Simulation summary

crystal & space group & system & method & remark & result & measured \\
\hline
C2 Mo1 V1(10-10) & R-3m & 4.3 Å slab & DFT (PBEsol) & - & average DOS within approximately ±0.2 eV of the Fermi level 0.564 states/eV per atom & - \\
bcc columbium & - & substitutional Ta, 1 out of 32 & PET-OMat-S (machine-learned potential) & - & substitution energy -0.01 eV & - \\
rhombohedral perovskite lanthanum aluminium oxide(11-20) & - & 5.4 Å slab & DFT (PBEsol) & - & E$_{vac}$ − E$_{CBM}$ 2.20 eV & - \\
diarsenic triselenide & C2/m & isolated sheet, layer count 2 & PBEsol+D3 & - & E$_{vac}$ − E$_{CBM}$ 4.36 eV & - \\
Ba1 O9 Sr2 Zr3 & P-3m1 & - & DFT (PBE) & - & electron effective mass m* 0.51 m_0 & - \\
molybdenum monophosphide & P3m1 & As dopant on a P site, 1 out of 18 & DFT (PBE) & - & lattice constant a 3.249 Å; lattice constant c 3.203 Å; average nearest-neighbor distance at the 6-coordinate dopant site 2.517 Å; volume change per atom 0.701 % & - \\
Pb4 Se3 Sn1 Te2(11-20) & R3m & 8.9 Å slab & PBE+rVV10L & - & valence band maximum below the vacuum level 4.74 eV & - \\
N6 Nb1 Ta5 & Cm & - & DFT (r2SCAN) & doubtful & average DOS within approximately ±0.4 eV of the Fermi level 0.102 states/eV per atom & - \\
Ge1 Si10 Sn1 & Cm & neutral Ge self-interstitial, 36-atom cell, chemical potentials of the pure elements & DFT (LDA) & doubtful: it includes the strain energy of another functional's geometry & formation energy 2.84 eV & - \\
Ba4 O12 Sn1 Zr3 & P4/mmm & neutral O vacancy (site 2 of 5), 40-atom supercell & DFT (PBEsol) & - & total spin moment per cell 0.081 μ_B; largest local magnetic moment (spin contribution) 0.007 μ_B & - \\
chalcopyrite zinc tin diphosphide(110) & - & 6.0 Å slab & DFT (PBEsol) & doubtful: the gap is so narrow that the bands may be crossed or inverted & calculated band gap 0.09 eV & bulk ZnSnP2 (I-42d): band gap 1.66 eV (298 K, direct) \\
8H-carborundum & - & - & DFT (PBE) & - & lattice constant a 3.095 Å; lattice constant c 20.24 Å & a = 3.079, c = 20.147 Å (8H) \\
cubic double perovskite Ba$_2$CaMoO$_6$(110) & - & 5.9 Å slab & PW91 & - & valence band maximum below the vacuum level 4.50 eV & - \\
ordered Mg$_{0.5}$Cd$_{0.5}$S(11-20) & P3m1 & 4.1 Å slab & PBE0@PBE & - & E$_{vac}$ − E$_{CBM}$ 2.91 eV & - \\
Sr2CuO2Br2 & I4/mmm & S substituting for Br, 1 in 10 & PBE+D3(BJ) & - & lattice constant a 4.008 Å; lattice constant c 16.71 Å; average nearest-neighbor distance at the 5-coordinate dopant site 2.809 Å; volume change per atom -1.473 % & - \\
ordered BaZr$_{0.5}$Ti$_{0.5}$O$_3$ & Fm-3m & - & DFT (LDA) & - & bulk modulus K 185 GPa & - \\
rubidium fluoride(001) & Fm-3m & 13.7 Å slab & SevenNet-0 (machine-learned potential) & - & surface energy γ 0.15 J/m² & - \\
chalcopyrite cadmium germanium diarsenide(110) & I-42d & 8.6 Å slab & hybrid DFT (HSE06) & - & valence band maximum below the vacuum level 5.39 eV & - \\
Na1 S1 Se1 Y1 & Cm & - & TPSS & doubtful: it includes the strain energy of another functional's geometry & ΔH$_f$ -1.89 eV/atom & - \\
ScBC & P63/mmc & (11-20) surface, 5.8 Å film & DFT (LDA) & - & average DOS within approximately ±0.2 eV of the Fermi level 0.443 states/eV per atom & - \\
ordered In$_{0.5}$Ga$_{0.5}$N & P3m1 & neutral N vacancy (next to 1 Ga and 3 In), 32-atom cell, chemical potentials of the pure elements & PET-OMat-S (machine-learned potential) & - & formation energy 1.06 eV & - \\
dilithium oxide & R-3m & Zn dopant on a Li site, doped at 1 in 16, biaxially strained by +1.6% in the (111) plane & DFT (PBEsol) & - & substitution energy 3.97 eV & - \\
Mg3AsP & Cmme & - & PW91 & doubtful: the cell and its end members may not have kept one structure & ΔE$_{mix}$ vs. Pn-3m Mg$_3$P$_2$ and Pn-3m Mg$_3$As$_2$ 1.511 meV atom⁻¹ & - \\
ordered Hf$_{0.5}$Zr$_{0.5}$N & P-1 & C dopant on a N site (next to 4 Hf and 2 Zr), 1 out of 16 & DFT (r2SCAN) & doubtful: it includes the strain energy of another functional's geometry & substitution energy 1.20 eV & - \\